Calculated properties

Within HSE06 hybrid DFT, GaNbO4 [No. 12] is found to have a net spin moment of 0.00 μB per atom. Within r2SCAN meta-GGA, Ge3Te4 [No. 160] is found to have a net spin moment of 0.00 μB per atom. ScCoP [Pnma] was studied in r2SCAN meta-GGA, where its net spin moment equals 0.29 μB per atom. CsAlF4 [No. 189] was studied in r2SCAN meta-GGA, where its net spin moment equals 0.00 μB per atom. Within HSE06+D3, BiSeCl [No. 62] is found to have a net spin moment of 0.00 μB per atom. Within HSE06 hybrid DFT, TaNbO5 [No. 62] is found to have a net spin moment of 0.00 μB per atom. Within HSE06 hybrid DFT, CaTeO3 [No. 4] is found to have a net spin moment of 0.00 μB per atom. Within r2SCAN+rVV10, LiBi4Nb3O14 [C2/c] is found to have a net spin moment of 0.00 μB per atom. Within r2SCAN meta-GGA, Cu3InO6 [No. 65] is found to have a net spin moment of 0.00 μB per atom. Within r2SCAN+rVV10, SrMg2Bi2 [No. 164] is found to have a net spin moment of 0.00 μB per atom. ordered InAs0.25P0.75 [No. 38] was studied in HSE06 hybrid DFT, where its net spin moment equals 0.00 μB per atom. Within r2SCAN meta-GGA, Na3Tl [I4/mmm] is found to have a net spin moment of 0.00 μB per atom. Within r2SCAN meta-GGA, β-Ga2O3 is found to have a net spin moment of 0.00 μB per atom. Within PBE0, Ba2Hf3O8 [No. 12] is found to have a net spin moment of 0.00 μB per atom. Within r2SCAN meta-GGA, Sr4SbAsO [No. 129] is found to have a net spin moment of 0.00 μB per atom. murdochite-type Ni6MnO8 was studied in r2SCAN+U (remark: the magnetic order is undecided), where its net spin moment equals 0.20 μB per atom. Within r2SCAN meta-GGA, CaRhCu [No. 46] is found to have a net spin moment of 0.00 μB per atom. Within r2SCAN meta-GGA, CaAgAs2 [Pnma] is found to have a net spin moment of 0.00 μB per atom. Mg3ReH7 [No. 194] was studied in r2SCAN meta-GGA, where its net spin moment equals 0.00 μB per atom. GaAl2Te3 [No. 12] was studied in r2SCAN meta-GGA, where its net spin moment equals 0.00 μB per atom. HfMoP [No. 189] was studied in r2SCAN+rVV10, where its net spin moment equals 0.00 μB per atom. orthorhombic ZnSnN2 [Pna21] was studied in r2SCAN meta-GGA, where its net spin moment equals 0.00 μB per atom. Sr3Se2S [No. 9] was studied in r2SCAN+rVV10, where its net spin moment equals 0.00 μB per atom. CrTi2Te4 [C2/m] was studied in r2SCAN meta-GGA, where its net spin moment equals 0.86 μB per atom. Ge2Te3 [No. 166] was studied in rev-vdW-DF2, where its net spin moment equals 0.00 μB per atom. Within HSE06 hybrid DFT, Ag2InAlSe4 [I-4] is found to have a net spin moment of 0.00 μB per atom. Ba2Sn3O8 [No. 12] was studied in r2SCAN+rVV10, where its net spin moment equals 0.00 μB per atom. Ba4SiP4 [P-43n] was studied in HSE06 hybrid DFT, where its net spin moment equals 0.00 μB per atom. BaPd2Sn [No. 59] was studied in r2SCAN meta-GGA, where its net spin moment equals 0.00 μB per atom. CeCr2Si2C [No. 123] was studied in r2SCAN meta-GGA, where its net spin moment equals 0.61 μB per atom. Within r2SCAN meta-GGA, CrCoSi2 [No. 4] is found to have a net spin moment of 0.20 μB per atom. Au3Zn [Cmce] was studied in r2SCAN meta-GGA, where its net spin moment equals 0.00 μB per atom.